Computed values

We ran r2SCAN molecular dynamics on the recoil ejection of AlF2 from the surface of rearranged form of amorphous Al2O3 with OH, then modified (added HF: 7.2 per nm²) (kick along the outward normal to the group AlF2 as a whole, which has 1 Al-O and 2 Al-F bonds to the surface and whose Al lies 1.99 Å below the highest atom, 1.11 nm² cell at 0 K, one trajectory after a recoil of 11.28 eV, the departing fragment being the kicked atoms with any ligands that hung on them, less any that have broken away) (remark: may be off, as the trajectory didn't conserve energy well; a learned potential made the glass) and found that its restoring force acting on the outgoing fragment, t = 10.3 fs is 4.80 eV/Å, its restoring force acting on the outgoing fragment, t = 19.3 fs is 5.02 eV/Å, its restoring force acting on the outgoing fragment, t = 31.3 fs is 4.34 eV/Å, its restoring force acting on the outgoing fragment, t = 46.3 fs is 2.93 eV/Å, its restoring force acting on the outgoing fragment, t = 62.8 fs is -0.23 eV/Å and its restoring force acting on the outgoing fragment, t = 82.3 fs is 1.93 eV/Å. We ran HISS on Al on Si's site next to interstitial F in 4H-SiC (P63mc) (on the hexagonal site of Si, net spin 0 μB at charge 0 and 1 μB at charge -1, in a metastable form at charge 0) (remark: one charge is never the lowest (negative U); the carrier changes its orbital on the way; one vibration describes it poorly; from an extrapolated curve; such barriers missed their lab check, and real ones can be far lower) and found that its classical electron capture barrier at charge 0 from the configuration coordinate diagram is 1.27 eV. When PDMAT on a bare Pt(111) slab (associative (non-dissociative) adsorption at 0.94 nm⁻²) is calculated with r2SCAN+rVV10 in VASP (remark: this method missed its lab check; partly dissociated, with a bond stretched by over 18%), the adsorption energy (negative if bound) is -2.24 eV. When H_i in a-In-Si-O (In:Si = 5:1) (site average) is calculated with HSE06 (relaxed in HSE06) (remark: a learned potential made the glass; not checked against measurements; some of its traps are shallow in r2SCAN, and may ionise in a larger cell), the formation energy difference ΔE_f (OH adjacent to two trapped electrons − hydride, q = -1) is -0.75 eV. We ran r2SCAN+rVV10 on Pd_3 adsorbed on pristine CoSi₂(111) with an outermost Si-Co-Si trilayer (lowest-energy geometry found, no chemical reaction with the support) (remark: this method missed its lab check) and found that its energy gain per atom on clustering of isolated adatoms (positive if clustering is favourable) is -0.64 eV and its E_b = (E_slab + n E_atom − E_cluster/slab)/n is 4.78 eV. When a Co atom (in C4CoO4; bonded to 4 C, and to 3 Cu of the surface; one of 2 alike) of reacted Co2(CO)8 (split into 2 × C4CoO4 (on Cu)) on bare Cu(111) surface (at a coverage of 1.14/nm²) is calculated with RPBE ΔSCF on r2SCAN+rVV10 geometries (remark: not checked against measurements; other products may be lower; less sure for a transition metal in a compound), the vacuum-referenced Co 2p3/2 binding-energy shift (work function of the adsorbate-free surface added) vs. gas-phase Co₂(CO)₈ (Co bonded to 5 C and Co) is -2.64 eV. We ran r2SCAN+rVV10 on a shorted capacitor of polar (Pca21) Hf0.5Zr0.5O2 (001) between ZrN(001) electrodes (8 cation planes thick, ordered alloy, rock-salt ZrN strained to fit the film, abrupt single-domain model, polarization counted from cubic fluorite, polarized from bottom to top, with one O moved from the film's outermost layer into the electrode at the top interface, one per 53 Å², neutral cell) (remark: not checked against measurements) and found that its defect-induced change in total Bader electron population of the bottom electrode's host atoms is 0.04, its electron donation from the defect to the top electrode (TE) atoms by Bader partitioning is -0.77, its Q_Bader (moved O) is -1.32 e and its distance the moved O sits past the electrode's first metal plane is 0.99 Å. When the band of the antisymmetric deformation of CH3 bonded to N (mixed with the antisymmetric deformation of CH3 bonded to C; scissor of CH2 bonded to C and N; 4 modes per cell) at the reacting site before the step (O)2Hf(NEtMe)2* + H2O → (O)2Hf(NEtMe)(OH)* + HNEtMe (earlier: Hf(NEtMe)4 binds at O-H and loses NEtMe as HNEtMe, then the grafted group loses NEtMe as HNEtMe to another O-H) on a-SiO₂ terminated by OH at an areal density of 4.1 nm⁻² (1.5 nm² supercell) is calculated with DFT (PBEsol) (remark: such values missed their lab check in r2SCAN+rVV10; one small patch, and a learned potential made the glass), the mean harmonic wavenumber weighted by IR intensity is 1410 cm-1. When an In atom (bonded to 6 O at 2.16 to 2.24 Å) in amorphous oxide of In and Ga in the atomic ratio 1:1 (quenched, defect-free, sample ID 6) is calculated with r2SCAN with semicore states (remark: such values missed their lab check, which had only other elements; a learned potential made the glass; the sign means little, as η is near 1), the ¹¹⁵In NMR quadrupolar coupling parameter C_Q is -95 MHz. When the loss of CH₃ from adsorbed Al(acac)(CH₃), giving Al(acac)* and CH₃*, on Ru(10-11) (acac: acetylacetonate) is calculated with harmonic transition-state theory on r2SCAN+rVV10//rev-vdW-DF2 (remark: the same calculation in rev-vdW-DF2 missed its lab check on barriers), the decadic logarithm of the forward rate coefficient in s⁻¹ at 200 °C is 3.6, the decadic logarithm of the forward rate coefficient in s⁻¹ at 300 °C is 5.3, the decadic logarithm of the forward rate coefficient in s⁻¹ at 400 °C is 6.4 and the log10 of the reverse reaction rate per site in s⁻¹ at unit coverages and 300 °C is 4.8. We ran HSE06 hybrid DFT on Si on Y's site in cubic Y2O3 (Ia-3) (charge 0, spin 1/2, on the Y site with 6 O at a mean 2.28 Å, about C1 symmetry, nucleus: O with 4 Y at 2.23 to 2.30 Å, 4.26 Å from the atom with the most spin, mean of 2 alike) (remark: this charge is never the stable one) and found that its ¹⁷O principal hyperfine coupling constant (smallest in magnitude) is -14.0 MHz, its oxygen-17 hyperfine interaction tensor eigenvalue with the middle absolute value is -14.6 MHz, its ¹⁷O principal hyperfine coupling constant (largest in magnitude) is -24.3 MHz and its core-polarization contribution to the ¹⁷O isotropic hyperfine coupling constant is 2.03 MHz. We ran r2SCAN+rVV10 on AlN(0001) with F at three quarters of a monolayer relative to top Al, after HF adsorption of 2.0 per nm² (surface unit cell of 1.00 nm²) (remark: a rebuilt layer, which a real surface needn't reach; the polar slab has an unscreened field) and found that its total number of ruptured back bonds in the cell is 4. We ran binary-encounter-Bethe (BEB) theory on Hartree-Fock orbitals with an ωB97M-V threshold on gaseous Cr(CO)4 (name: tetracarbonylchromium) (remark: not checked against measurements; its ionization threshold is unsure) and found that its electron-impact TICS at 8 eV is 0.0207 Å² and its electron-impact TICS at 10 eV is 0.371 Å². We ran detailed balance with unit sticking on rev-vdW-DF2 on Al(N(CH₃)₂)F₂* on Al-terminated NiAl(100) (remark: this method missed its lab check on binding energies) and found that its log10 k_des (s⁻¹) at 200 °C is -13.8, its log10 k_des (s⁻¹) at 300 °C is -8.2 and its log10 k_des (s⁻¹) at 400 °C is -4.3. When the reaction Hf(NH)I* → HfI* + NH* on Hf/N-terminated HfN(100) is calculated with harmonic transition-state theory on optB88-vdW//rev-vdW-DF2 (remark: the same calculation in rev-vdW-DF2 missed its lab check on barriers; the saddle is mainly another motion than the bond's breaking), the decadic logarithm of the forward rate coefficient in s⁻¹ at 200 °C is -17.6, the decadic logarithm of the forward rate coefficient in s⁻¹ at 300 °C is -12.4, the decadic logarithm of the forward rate coefficient in s⁻¹ at 400 °C is -8.8 and the log10 of the reverse reaction rate per site in s⁻¹ at unit coverages and 300 °C is 7.2. We ran HISS on a Ta_{Hf}-Hᵢ pair in monoclinic HfO₂ (spin magnetic moments of 0 and 1 μB in charge states 0 and -1, respectively) (remark: such values missed their lab check) and found that its E_em^vert (e⁻ capture, initial q = 0) is 0.06 eV and its vertical photoionization energy for electron emission from charge state -1 is 2.01 eV. We ran r2SCAN+rVV10 on Ca-Ta co-doped Pbcn Hf₀.₅Zr₀.₅O₂ (3.12 cat.% Ca, 6.25 cat.% Ta) (cell and ions relaxed to zero stress, single Zr₁₅Hf₁₄Ta₂CaO₆₄ SQS cell) (remark: not checked against measurements) and found that its relative energy (polar Pca2_1 phase = 0) is 82.6 meV per formula unit. When the gas-phase protolysis Pt(CH3)3Cp + CH3CH2OH → Pt(CH3CH2O)(CH3)2Cp + CH4 is calculated with transition-state theory with Eckart tunneling on PBE0-D3(BJ)//ωB97X-D3(BJ) (remark: the same calculation in ωB97M-V missed its lab check on rates), the log₁₀ of the rate coefficient in cm³ molecule⁻¹ s⁻¹ at 100 °C in the high-pressure limit is -38.4, the log₁₀ of the rate coefficient in cm³ molecule⁻¹ s⁻¹ at 200 °C in the high-pressure limit is -33.6, the log₁₀ of the rate coefficient in cm³ molecule⁻¹ s⁻¹ at 300 °C in the high-pressure limit is -30.4 and the log₁₀ of the rate coefficient in cm³ molecule⁻¹ s⁻¹ at 400 °C in the high-pressure limit is -28.1. We ran r2SCAN meta-GGA on (111) cleavage through a layer of substitutional Hf on Ir sites in Ir (Fm-3m, No. 225) (Hf areal density 3.91 nm⁻², i.e. 1 per 4 in-plane primitive cells, uncharged cell, interlayer spacing 2.22 Å at the cut) and found that its cohesive stress at a rigid separation of 0.25 Å is 35.0 GPa, its cohesive stress at a rigid separation of 0.45 Å is 41.0 GPa, its cohesive stress at a rigid separation of 0.65 Å is 38.5 GPa, its cohesive stress at a rigid separation of 0.9 Å is 31.1 GPa, its cohesive stress at a rigid separation of 1.4 Å is 16.5 GPa and its cohesive stress at a rigid separation of 2.2 Å is 4.82 GPa. When an unsupported 6-cation-layer (010) slab cleaved from ferroelectric o-ZrO₂ (Pca21) (polar axis along c, 2 NH₃ adsorbed on each surface per 27 Å² cell) is calculated with HSE06 on r2SCAN+rVV10 geometries (remark: not checked against measurements), the specific surface energy (mean of both faces, relative to the crystal and free NH3 at 0 K) is 0.57 J/m2 and the energy with respect to the bulk monoclinic (P21/c) phase and isolated NH₃ at 0 K is 222.5 meV per cation. When Mo substituting for Si at the coincidence interface of tetragonal MoSi2(110) with two sheets of graphene (one antisite atom per 0.71 nm², matched at 4:13 surface cells, rotated by 13.9°, graphene strained by 2.1% and 1.8%) is calculated with r2SCAN+rVV10 (remark: not checked against measurements; an idealized interface, with no sites tried inside the graphene), the free-surface segregation energy from a substitutional site in bulk MoSi2 (negative if bound) (antisite atom on the graphene fracture surface) is 3.20 eV. We ran rev-vdW-DF2 with HSE06 band edges on the point defect Mo_{Ga} in GaAl₃P₄ (P-43m, No. 215) (ordered structure, atoms exchanged with the bulk elements) (remark: not checked against measurements) and found that its defect formation energy at mid-gap is 2.77 eV and its defect charge state q (E_F at midgap) is 1 e. We ran transition-state theory on PBEsol on the W monomer on Ta(110) with a quarter of the first-layer atoms replaced by Mn (remark: not checked against measurements; a lower site may have been missed; the clean slab's structure differs between functionals; the added element's arrangement is assumed; the prefactor is assumed, and may be tenfold off) and found that its k_ex per path, adatom ↔ surface atom (T = 25 °C) is 4.8e+06 s⁻¹, its k_ex per path, adatom ↔ surface atom (T = 100 °C) is 7.1e+07 s⁻¹, its k_ex per path, adatom ↔ surface atom (T = 250 °C) is 1.5e+09 s⁻¹ and its k_ex per path, adatom ↔ surface atom (T = 400 °C) is 8.2e+09 s⁻¹. When the product complex of the gas-phase silylation Co(EtCp)2 + SiH4 → Co(EtCp)(SiH3) + EtCpH (doublet; EtCpH: 1-ethylcyclopentadiene) is calculated with ωB97M-V//ωB97X-D3(BJ) (remark: not checked against measurements), the enthalpy relative to the separated reactants at 298 K is 52.2 kJ/mol.